Simulation summary

GaBi (#216), cell parameters taken from GaSb
functional: PET-OMAD-S (machine-learned potential)
Hill shear modulus: 12.03 GPa
VRH Young's modulus: 33.98 GPa
C11: 73.62 GPa
C12: 60.56 GPa
C44: 18.08 GPa
Poisson's ratio νH in the Hill approximation: 0.413